- GaSb in R-3m: DFT (PBEsol) B0 50 GPa; vs measured: GaSb (F-43m): bulk modulus 57.92 GPa